Simulation summary

Compound  Case  Functional  Remark  Result
Mo(110), with half a layer of O in threefold hollows (2×1)  reaction NH3 → NH2* + H* (dissociative adsorption), 1.12 nm² cell  r²SCAN+rVV10  -  Bader charge of the reacting Mo atom at the transition state 0.77 e; Bader charge of the reacting O atom at the transition state -1.19 e; Bader charge of the reacting N atom at the transition state -1.27 e; Bader charge of the reacting H atom at the transition state 0.58 e
bare W(110)  reaction MoCl5 → MoCl4* + Cl* at a full inhibitor layer of 1-hexyne (bound by BuCCH → C6H9* + ½ H2; 5.4 per nm²), 1.48 nm² cell  r²SCAN+rVV10  an unconfirmed saddle  Bader charge of the reacting Mo atom at the transition state 1.54 e; Bader charge of the reacting Cl atom at the transition state -0.55 e
amorphous SiO2 with 4.1 OH/nm²  reaction O-H* + MoF6 → O-MoF5* + HF at a full inhibitor layer of acetylacetone (enol) (bound by Hacac → C5H7O2* + H*; 0.7 per nm²), in-plane cell area 1.45 nm²  r²SCAN+rVV10  one patch of a glass that a learned potential made; the slab has a lower form  Bader charge of the reacting Mo atom at the transition state 3.19 e; Bader charge of the reacting F atom at the transition state -0.67 e